Simulation summary

formula & system & functional & remark & molecular adsorption energy (negative if bound) [eV] \\
\hline
methylated a-SiO₂ (SiOCH model) with 2.8 Si-CH₃ and 1.4 OH per nm² & WCl5 adsorbed, 1.45 nm² of surface per supercell & rev-vdW-DF2//r2SCAN+rVV10 & not checked against measurements; one patch of a glass that a learned potential made; the slab may have a lower form & -0.75 \\